crystal & space group & functional & remark & result \\
\hline
trigonal CdCaS$_2$ & P3m1 & DFT (r2SCAN) & - & bulk modulus B$_0$ 53 GPa \\
orthorhombic TmHF$_2$ & Pnma & DFT (r2SCAN) & 4f moments left out & total magnetic moment per atom 0.00 μB per atom \\